Simulation summary

When tetragonal SrPd2Ge2 (space group I4/mmm, no. 139) (DFT-r2SCAN optimised crystal structure) is calculated with r²SCAN + Boltzmann transport with a constant relaxation time (remark: this method missed its lab check on Hall coefficients for a constant mean free path), the ordinary low-field Hall coefficient RH for B ∥ a at 295 K (negative for electrons) is 1.76 ×10⁻¹⁰ m³/C, the initial slope dρ_H/dB of the ordinary Hall resistivity at 295 K for B ∥ c (negative if electron-like) is -0.031 ×10⁻¹⁰ m³/C and the low-field ordinary Hall constant at 295 K, averaged over field directions (positive if hole-like) is 1.17 ×10⁻¹⁰ m³/C.
When cubic La3PbC (space group Pm-3m, no. 221) (DFT-r2SCAN optimised crystal structure) is calculated with LAK + Boltzmann transport with a constant mean free path (remark: the same calculation in r2SCAN missed its lab check), the 295 K ordinary Hall coeff. (low field, − for electrons, + for holes) is -8.44 ×10⁻¹⁰ m³/C.
We ran r²SCAN+SOC + Boltzmann transport with a constant relaxation time on hexagonal Sc2Ru12P7 (space group P-6, no. 174) (DFT-r2SCAN optimised crystal structure) (remark: the same calculation in r2SCAN missed its lab check on Hall coefficients for a constant mean free path; so anisotropic that a polycrystal's value can lie far from the mean) and found that its ordinary low-field Hall coefficient RH for B ∥ a at 295 K (negative for electrons) is 1.25 ×10⁻¹⁰ m³/C, its initial slope dρ_H/dB of the ordinary Hall resistivity at 295 K for B ∥ c (negative if electron-like) is 5.04 ×10⁻¹⁰ m³/C and its low-field ordinary Hall constant at 295 K, averaged over field directions (positive if hole-like) is 2.52 ×10⁻¹⁰ m³/C.
We ran r²SCAN + Boltzmann transport with a constant mean free path on MgCd (space group Pmma) (r2SCAN structure, axes b < a < c) (remark: this method missed its lab check; the bands' parts of the mean Hall coefficient nearly cancel, so unequal scattering could change even its sign) and found that its ordinary low-field Hall coefficient RH for B ∥ a at 295 K (negative for electrons) is 2.17 ×10⁻¹⁰ m³/C, its ordinary low-field Hall coefficient RH for B ∥ b at 295 K (negative for electrons) is 1.07 ×10⁻¹⁰ m³/C, its initial slope dρ_H/dB of the ordinary Hall resistivity at 295 K for B ∥ c (negative if electron-like) is 2.35 ×10⁻¹⁰ m³/C and its low-field ordinary Hall constant at 295 K, averaged over field directions (positive if hole-like) is 1.86 ×10⁻¹⁰ m³/C.
When CaGa2 (space group P63/mmc) (r2SCAN structure) is calculated with PBEsol + Boltzmann transport with a constant mean free path (remark: the same calculation in r2SCAN missed its lab check; the mean Hall coefficient's sign depends on the scattering that is assumed), the ordinary low-field Hall coefficient RH for B ∥ a at 295 K (negative for electrons) is -5.22 ×10⁻¹⁰ m³/C, the initial slope dρ_H/dB of the ordinary Hall resistivity at 295 K for B ∥ c (negative if electron-like) is -16.3 ×10⁻¹⁰ m³/C and the low-field ordinary Hall constant at 295 K, averaged over field directions (positive if hole-like) is -8.90 ×10⁻¹⁰ m³/C.
When α-PdBi2 (space group C2/m) (r2SCAN structure, axes b < c < a) is calculated with PBEsol + Boltzmann transport with a constant mean free path (remark: the same calculation in r2SCAN missed its lab check), the low-field ordinary Hall constant at 295 K, averaged over field directions (positive if hole-like) is 2.33 ×10⁻¹⁰ m³/C.
When hexagonal YCuPb (space group P63mc, no. 186) (DFT-r2SCAN optimised crystal structure) is calculated with r²SCAN+SOC + Boltzmann transport with a constant mean free path (remark: the same calculation in r2SCAN missed its lab check; the mean Hall coefficient's sign depends on the scattering that is assumed; so anisotropic that a polycrystal's value can lie far from the mean), the ordinary low-field Hall coefficient RH for B ∥ a at 295 K (negative for electrons) is -40.2 ×10⁻¹⁰ m³/C, the initial slope dρ_H/dB of the ordinary Hall resistivity at 295 K for B ∥ c (negative if electron-like) is 7.61 ×10⁻¹⁰ m³/C and the low-field ordinary Hall constant at 295 K, averaged over field directions (positive if hole-like) is -24.2 ×10⁻¹⁰ m³/C.
When tetragonal NbRu (space group P4/mmm, no. 123) (DFT-r2SCAN optimised crystal structure) is calculated with LAK + Boltzmann transport with a constant relaxation time (remark: the same calculation in r2SCAN missed its lab check on Hall coefficients for a constant mean free path; the lattice has imaginary phonons at 295 K in one or more functionals; the mean Hall coefficient's sign depends on the scattering that is assumed), the ordinary low-field Hall coefficient RH for B ∥ a at 295 K (negative for electrons) is 0.260 ×10⁻¹⁰ m³/C, the initial slope dρ_H/dB of the ordinary Hall resistivity at 295 K for B ∥ c (negative if electron-like) is 0.640 ×10⁻¹⁰ m³/C and the low-field ordinary Hall constant at 295 K, averaged over field directions (positive if hole-like) is 0.387 ×10⁻¹⁰ m³/C.
When Zr6CoAs2 (space group P-62m) (r2SCAN structure) is calculated with HSE06 + Boltzmann transport with a constant mean free path (remark: the same calculation in r2SCAN missed its lab check; so anisotropic that a polycrystal's value can lie far from the mean), the ordinary low-field Hall coefficient RH for B ∥ a at 295 K (negative for electrons) is -1.86 ×10⁻¹⁰ m³/C, the initial slope dρ_H/dB of the ordinary Hall resistivity at 295 K for B ∥ c (negative if electron-like) is 16.5 ×10⁻¹⁰ m³/C and the low-field ordinary Hall constant at 295 K, averaged over field directions (positive if hole-like) is 4.25 ×10⁻¹⁰ m³/C.
We ran PBEsol + Boltzmann transport with a constant mean free path on NaAuSn (space group Pnma) (r2SCAN structure, axes b < a < c) (remark: the same calculation in r2SCAN missed its lab check) and found that its ordinary low-field Hall coefficient RH for B ∥ a at 295 K (negative for electrons) is 0.417 ×10⁻¹⁰ m³/C, its ordinary low-field Hall coefficient RH for B ∥ b at 295 K (negative for electrons) is -4.45 ×10⁻¹⁰ m³/C, its initial slope dρ_H/dB of the ordinary Hall resistivity at 295 K for B ∥ c (negative if electron-like) is -3.97 ×10⁻¹⁰ m³/C and its low-field ordinary Hall constant at 295 K, averaged over field directions (positive if hole-like) is -2.67 ×10⁻¹⁰ m³/C.
We ran r²SCAN+SOC + Boltzmann transport with a constant mean free path on Pt5SiSb (space group P4/mmm) (r2SCAN structure) (remark: the same calculation in r2SCAN missed its lab check) and found that its ordinary low-field Hall coefficient RH for B ∥ a at 295 K (negative for electrons) is -4.14 ×10⁻¹⁰ m³/C, its initial slope dρ_H/dB of the ordinary Hall resistivity at 295 K for B ∥ c (negative if electron-like) is 0.302 ×10⁻¹⁰ m³/C and its low-field ordinary Hall constant at 295 K, averaged over field directions (positive if hole-like) is -2.66 ×10⁻¹⁰ m³/C.
When K2SrIn7 (space group Cmcm) (r2SCAN structure, axes a < b < c) is calculated with r²SCAN + Boltzmann transport with a constant mean free path (remark: this method missed its lab check), the ordinary low-field Hall coefficient RH for B ∥ a at 295 K (negative for electrons) is -6.89 ×10⁻¹⁰ m³/C, the ordinary low-field Hall coefficient RH for B ∥ b at 295 K (negative for electrons) is 12.9 ×10⁻¹⁰ m³/C, the initial slope dρ_H/dB of the ordinary Hall resistivity at 295 K for B ∥ c (negative if electron-like) is 12.4 ×10⁻¹⁰ m³/C and the low-field ordinary Hall constant at 295 K, averaged over field directions (positive if hole-like) is 6.14 ×10⁻¹⁰ m³/C.
When LaPd2Al2 (space group P4/nmm) (r2SCAN structure) is calculated with PBEsol + Boltzmann transport with a constant mean free path (remark: the same calculation in r2SCAN missed its lab check; the mean Hall coefficient's sign depends on the scattering that is assumed; so anisotropic that a polycrystal's value can lie far from the mean), the ordinary low-field Hall coefficient RH for B ∥ a at 295 K (negative for electrons) is -1.34 ×10⁻¹⁰ m³/C, the initial slope dρ_H/dB of the ordinary Hall resistivity at 295 K for B ∥ c (negative if electron-like) is 0.765 ×10⁻¹⁰ m³/C and the low-field ordinary Hall constant at 295 K, averaged over field directions (positive if hole-like) is -0.638 ×10⁻¹⁰ m³/C.
When 1T-TiTe2 (space group P-3m1, no. 164) (DFT-r2SCAN optimised crystal structure) is calculated with r²SCAN+SOC + Boltzmann transport with a constant mean free path (remark: the same calculation in r2SCAN missed its lab check; without dispersion, so weakly bound layers or chains may lie too far apart; the lattice has imaginary phonons at 295 K in one or more functionals; the mean Hall coefficient's sign depends on the scattering that is assumed; so anisotropic that a polycrystal's value can lie far from the mean), the ordinary low-field Hall coefficient RH for B ∥ a at 295 K (negative for electrons) is -22.9 ×10⁻¹⁰ m³/C, the initial slope dρ_H/dB of the ordinary Hall resistivity at 295 K for B ∥ c (negative if electron-like) is -0.065 ×10⁻¹⁰ m³/C and the low-field ordinary Hall constant at 295 K, averaged over field directions (positive if hole-like) is -15.3 ×10⁻¹⁰ m³/C.
When tetragonal Zr3Al2 (space group P42/mnm, no. 136) (DFT-r2SCAN optimised crystal structure) is calculated with LAK + Boltzmann transport with a constant mean free path (remark: the same calculation in r2SCAN missed its lab check; so anisotropic that a polycrystal's value can lie far from the mean), the ordinary low-field Hall coefficient RH for B ∥ a at 295 K (negative for electrons) is 0.873 ×10⁻¹⁰ m³/C, the initial slope dρ_H/dB of the ordinary Hall resistivity at 295 K for B ∥ c (negative if electron-like) is 5.50 ×10⁻¹⁰ m³/C and the low-field ordinary Hall constant at 295 K, averaged over field directions (positive if hole-like) is 2.42 ×10⁻¹⁰ m³/C.
We ran r²SCAN + Boltzmann transport with a constant relaxation time on hexagonal PdBi (space group P63/mmc, no. 194) (DFT-r2SCAN optimised crystal structure) (remark: this method missed its lab check on Hall coefficients for a constant mean free path) and found that its ordinary low-field Hall coefficient RH for B ∥ a at 295 K (negative for electrons) is -0.904 ×10⁻¹⁰ m³/C, its initial slope dρ_H/dB of the ordinary Hall resistivity at 295 K for B ∥ c (negative if electron-like) is -1.62 ×10⁻¹⁰ m³/C and its low-field ordinary Hall constant at 295 K, averaged over field directions (positive if hole-like) is -1.14 ×10⁻¹⁰ m³/C.